1. decomposition of RuF5* to RuF4* + F* on Ru/Si-terminated RuSi(110) in the CsCl structure type, preloaded with 10.3 F/nm², periodic surface cell of 0.97 square nanometres: r2SCAN+rVV10//rev-vdW-DF2 (remark: the same calculation in rev-vdW-DF2 missed its lab check on clean surfaces' barriers; the surface itself rearranges; the layer rearranges into a lower form than its reference; an adsorbed state may be short-lived; the layer has a lower arrangement that the search missed; counts from the reactant's rearranged layer; the top may be too high, as its layer is in a higher form than the reactant's; the search may have missed a lower arrangement of the layer; may include a further rebuilding of the surface; the layer is metastable; no saddle was found on the path) proposed-path barrier height above the adsorbed initial state 0.36 eV
2. gas-phase reaction Ti(OMe)3(OiPr) → Ti(OMe)3 + OiPr: a collision-limit estimate on CCSD(T)//PBE0-D3(BJ) (remark: not checked against measurements) upper limit of log10 k∞ (k∞ in s⁻¹) at 200 °C -25.4, upper limit of log10 k∞ (k∞ in s⁻¹) at 300 °C -17.4, upper limit of log10 k∞ (k∞ in s⁻¹) at 400 °C -11.8
3. CH3OH* → CH2OH* + H* on Ru(0001) with 3.1 Me-amd per nm², 1.59 nm² cell, Me-amd: N,N'-dimethylacetamidinate: optB88-vdW//rev-vdW-DF2 (remark: the same calculation in rev-vdW-DF2 missed its lab check on clean surfaces' barriers) forward activation barrier from the adsorbed reactant 0.92 eV, E_a,rev (from separately adsorbed products) 0.92 eV, apparent activation barrier, referenced to the gas-phase reactant 0.54 eV
4. charge-compensated Sc-doped tetragonal Hf0.75Zr0.25O2 (P42/nmc) with Sc on 6.25% of cation sites and vacancies on 1.56% of O sites, fully relaxed, single Hf23Zr7Sc2O63 SQS: HSE06 on r2SCAN+rVV10 geometries (remark: not checked against measurements) offset of the highest occupied level from that of the polar Pca2_1 phase, aligned at the anions -0.11 eV, CBM relative to the polar Pca21 phase's CBM, anion-aligned 0.61 eV
5. formation of [Ge(C6H5O3)(OH)4]⁻ and H2O from [Ge(OH)5]⁻ and C6H6O3 in aqueous media, ligand, in any protonation state: maltolate: r2SCAN-D4/SMD//B3LYP-D4 with 12 explicit outer waters (remark: not checked against measurements, and ωB97M-V/SMD's mean absolute error on binding constants is 2.5 log units) logarithmic equilibrium constant log K at 25 °C 9.2
6. gaseous WCp2, name: bis(cyclopentadienyl)tungsten: ωB97M-V//ωB97X-D3(BJ) adiabatic electron affinity (EA_a) 0.35 eV
7. orthorhombic MoO3, Au(Mo): HSE06 (remark: a charge may not be stable; the carriers may be the host's own; a further charge may be stable) lowest stable defect charge state -5 e
8. wurtzite AlN co-doped with Mg (16.7% of cation sites) and Ti (16.7% of cation sites), (0001) thin film, in-plane biaxial strain +3%, one Al32Mg8Ti8N48 quasirandom supercell, homogeneous ferroelectric switching along the path through the planar h-BN-like configuration: HSE06 on r2SCAN+rVV10 geometries (remark: not checked against measurements) energy barrier for polarization reversal 71.3 meV per formula unit